Crystal; Space group; Functional; Mass per unit volume [g/cc]; Mean nearest-neighbour distance [Å]; Lattice constant a [Å]; Unit-cell edge length b [Å]; c-axis lattice parameter [Å]; Average nearest-neighbor distance for beryllium atoms [Å]
orthorhombic BeZnTa6Ga2; Amm2, no. 38; GGA-PBEsol; 13.86; 2.484; 3.417; 9.541; 9.552; 2.268